Simulation summary

Calculations on tetragonal YInBi$_{2}$ (No. 123) with r2SCAN+rVV10 yield a DOS at E$_{F}$ with SOC of 0.51 per eV per atom.
Calculations on YAcCu2Ge2 (P-3m1) with r2SCAN yield a DOS at E$_{F}$ with SOC of 0.24 per eV per atom.
Calculations on rhombohedral TaW$_{2}$Se$_{4}$S$_{2}$ (No. 160) with r2SCAN+rVV10 yield a DOS at E$_{F}$ with SOC of 0.28 per eV per atom.
With r2SCAN, we obtain for tetragonal Ta$_{2}$WZn (No. 123) a DOS at E$_{F}$ with SOC of 0.35 per eV per atom and a binding energy per atom relative to free atoms (SOC included) of 6.07 eV/atom.
With r2SCAN, we obtain for hexagonal Ti$_{3}$Ni$_{2}$IrGa$_{3}$ (No. 189) a DOS at E$_{F}$ with SOC of 0.42 per eV per atom.
Calculations on TlCrBr2F (P4/mmm) with r2SCAN+U+rVV10 yield a DOS at E$_{F}$ with SOC of 0.09 per eV per atom.
With r2SCAN+rVV10, we obtain for orthorhombic NaRe$_{2}$O$_{2}$Cl$_{6}$ (No. 71) a DOS at E$_{F}$ with SOC of 0.23 per eV per atom.
With r2SCAN, we obtain for hexagonal SmPdHg (No. 189) a DOS at E$_{F}$ with SOC of 0.67 per eV per atom.